Calculated properties

[DFT (r2SCAN)] RaLaCuO2(BO3) (space group P4bm, No. 100): distance to the next valence band of its spin = 0.78 eV
[DFT (r2SCAN)] IrPd2Al3 (space group P4/mmm, No. 123): width of hyperbolic range = 0.00 eV, mean interband ε2 from 800 to 2500 nm = 26